DFT results

With DFT (r2SCAN), we obtain for a substitutional Zr impurity at the Hf site (Zr(Hf)) in tetragonal CoHfScZn [P4mm] (12.5% Zr) (remark: doubtful) a net spin moment of the cell of 5.257 μB and a largest spin moment on one atom of 1.447 μB.
Calculations on Mn substituting for Sn in α-PbO2-type SnO2 [Pbcn] (12.5% Mn) with DFT (PBEsol) yield a net spin moment of the cell of 3 μB and a largest spin moment on one atom of 2.515 μB.
Calculations on a substitutional Ga impurity at the Ge site (Ga(Ge)) in tetragonal BaGeLi2O4 [I-42m] (25% Ga) with LMBJ yield a net spin moment of the cell of 1 μB and a largest spin moment on one atom of 0.245 μB.
Calculations on a substitutional Co impurity at the Si site (Co(Si)) in orthorhombic beryllium silicon nitride (1 in 8) with TM yield a net spin moment of the cell of 2.963 μB and a largest spin moment on one atom of 2.075 μB.
With CAM-B3LYP, we obtain for a neutral Si interstitial (Si(i)) in tetragonal As4SiSnZn2 [I-42m] (32-atom cell) (remark: doubtful) a net spin moment of the cell of 0.000 μB.
With DFT (r2SCAN), we obtain for a neutral As-on-Mg antisite defect (As(Mg)) (site 1 of 3) in orthorhombic As3CdCsMg3 [Pmm2] (32-atom cell) a net spin moment of the cell of 1 μB and a largest spin moment on one atom of 0.275 μB.
With PBEsol+SOC, we obtain for a neutral In vacancy (site 1 of 2) in In3Al2N5 [R-3m] (40-atom cell) a net spin moment of the cell of 1.017 μB, a largest spin moment on one atom of 0.079 μB and a largest orbital moment on one atom, in size of 0.001 μB.
With r²SCAN+rVV10, we obtain for Br substituting for S (site 1 of 2) in a sheet of ZrTiSnS6 (1 in 24) (remark: doubtful) a net spin moment of the cell of 0.999 μB.
With r²SCAN+D3(BJ), we obtain for the neutral Cu interstitial (Cu(i)) in monoclinic Br2ClHK4 [P2/m] (32-atom cell) a net spin moment of the cell of 1 μB and a largest spin moment on one atom of 0.100 μB.
With HLE16, we obtain for a neutral Al monovacancy (V(Al)) (site 2 of 2) in rhombohedral AlIn2N3 [R3] (24-atom cell) a net spin moment of the cell of 3.005 μB and a largest spin moment on one atom of 0.701 μB.
Calculations on a substitutional Cr impurity at the Sc site (Cr(Sc)) in orthorhombic InMgS4Sc [Imma] (1 in 4) with PBEsol+SOC yield a net spin moment of the cell of 2.997 μB, a largest spin moment on one atom of 2.846 μB and a largest orbital moment on one atom, in size of 0.026 μB.
With DFT (PBEsol), we obtain for a substitutional Ni impurity at the Ag site (Ni(Ag)) (site 4 of 4) in monoclinic Ag4CdGe2S7 [Cc] (1 in 8) a net spin moment of the cell of 1 μB and a largest spin moment on one atom of 0.644 μB.
Calculations on a substitutional Li impurity at the Mg site (Li(Mg)) (site 1 of 2) in orthorhombic Mg3O4V [Cmmm] (1 in 12) with DFT (r2SCAN) (remark: doubtful) yield a net spin moment of the cell of 0.469 μB and a largest spin moment on one atom of 2.266 μB.
With DFT (PBEsol), we obtain for a neutral Y monovacancy (V(Y)) in trigonal H2SSeY2 [P-3m1] (24-atom cell) (remark: doubtful: the moment doesn't fit the electron count, so bands are partly filled on this k-mesh) a net spin moment of the cell of 1.89 μB and a largest spin moment on one atom of 0.249 μB.
With rev-vdW-DF2, we obtain for a substitutional Te impurity at the I site (Te(I)) in orthorhombic antimony selenoiodide (SbSeI) [Pnma] (12.5% Te) a net spin moment of the cell of 0.998 μB and a largest spin moment on one atom of 0.308 μB.
Calculations on a substitutional Br impurity at the S site (Br(S)) in a sheet of Mo2SSe2Te (25% Br) with PBEsol+SOC yield a net spin moment of the cell of 0.998 μB, a largest spin moment on one atom of 0.416 μB and a largest orbital moment on one atom, in size of 0.010 μB.
Calculations on a neutral Br monovacancy (V(Br)) (14-fold site) in orthorhombic ordered Cs0.6Li0.4Br [Imm2] (30-atom cell) with r²SCAN+rVV10 yield a net spin moment of the cell of 1 μB and a largest spin moment on one atom of 0.046 μB.
With r²SCAN+D3(BJ), we obtain for a neutral H monovacancy (V(H)) (site 1 of 2) in monoclinic BaBr2H4O2 [C2/c] (36-atom cell) a net spin moment of the cell of 1 μB and a largest spin moment on one atom of 0.289 μB.
Calculations on a neutral Cl monovacancy (V(Cl)) (next to 5 Li) in orthorhombic Cl8CrLi5 [Cmmm] (28-atom cell) with DFT (LDA) yield a net spin moment of the cell of 7 μB and a largest spin moment on one atom of 3.303 μB.
Calculations on a substitutional Si impurity at the As site (Si(As)) (site 1 of 4) in anorpiment (arsenic trisulfide) (1 in 16) with rVV10 yield a net spin moment of the cell of 1 μB and a largest spin moment on one atom of 0.221 μB.
Calculations on a substitutional Cu impurity at the Zn site (Cu(Zn)) (site 1 of 3) in trigonal Cd2HgS6Zn3 [P3m1] (1 in 12) with DFT (r2SCAN) (remark: doubtful: the moment doesn't fit the electron count, so bands are partly filled on this k-mesh) yield a net spin moment of the cell of 0.777 μB and a largest spin moment on one atom of 0.327 μB.
With LDA+U, we obtain for a substitutional Ru impurity at the Ge site (Ru(Ge)) in post-perovskite magnesium metagermanate [Cmcm] (1 in 6) a net spin moment of the cell of 1.999 μB.
With DFT (r2SCAN), we obtain for a substitutional C impurity at the O site (C(O)) (4-fold site) in tetragonal GeO8Zr3 [I-42m] (1 in 16) a net spin moment of the cell of 2 μB and a largest spin moment on one atom of 0.985 μB.
With TASK, we obtain for Sn substituting for Sb in Ra2MgSb2 [Ibam] (1 in 12) a net spin moment of the cell of 1.031 μB and a largest spin moment on one atom of 0.287 μB.
With MS0, we obtain for a substitutional Ca impurity at the In site (Ca(In)) in cubic InNTi3 [Pm-3m] (1 in 8) (remark: doubtful: the moment doesn't fit the electron count, so bands are partly filled on this k-mesh) a net spin moment of the cell of 2.879 μB and a largest spin moment on one atom of 0.231 μB.
Calculations on Re substituting for V in zircon-type ScVO4 [I41/amd] (1 in 8) with PBEsol+U yield a net spin moment of the cell of 1.998 μB and a largest spin moment on one atom of 1.242 μB.
With DFT (r2SCAN), we obtain for a neutral C monovacancy (V(C)) (site 3 of 6) in trigonal C3PbSi2 [P3m1] (36-atom cell) (remark: doubtful: the moment doesn't fit the electron count, so bands are partly filled on this k-mesh) a net spin moment of the cell of 2.237 μB and a largest spin moment on one atom of 0.202 μB.
With DFT (r2SCAN), we obtain for a neutral As monovacancy (V(As)) in tetragonal AsKNa2S4 [I-42m] (32-atom cell) a net spin moment of the cell of 1 μB and a largest spin moment on one atom of 0.144 μB.
With DFT (LDA), we obtain for a substitutional P impurity at the O site (P(O)) in cubic Ba2O6SbSc [Fm-3m] (1 in 24) a net spin moment of the cell of 1 μB and a largest spin moment on one atom of 0.300 μB.
Calculations on a neutral Fe vacancy in CaFeO2Cl [C2/m] (30-atom cell) with GAM (remark: not the ground state) yield a net spin moment of the cell of 22 μB and a largest spin moment on one atom of 3.779 μB.
Calculations on Fe substituting for Se (site 1 of 2) in epsilon-InSe [P-6m2] (1 in 16) with r²SCAN+rVV10 yield a net spin moment of the cell of 4 μB and a largest spin moment on one atom of 3.403 μB.
With DFT (PBEsol), we obtain for a neutral Cl monovacancy (V(Cl)) in triclinic Cl2IRbSn [P-1] (30-atom cell) a net spin moment of the cell of 1 μB and a largest spin moment on one atom of 0.164 μB.